Calculated properties

When an I atom (bonded to Si of the surface) of reacted SiH2I2 (split into H2ISi (on Ge) and I (on Si)) on Si0.5Ge0.5(100), with OH on each dimer's Si and H on its Ge, on alternate sides of the row (coverage 0.82 per nm²) is calculated with r2SCAN ΔSCF on r2SCAN+rVV10 geometries (remark: its lab check passed, but had no case like this; one random arrangement of the alloy; other products may be lower), the I 3d5/2 BE (vs. E_vac of the adsorbate-free surface, one-point calibration to experiment) is 624.23 eV.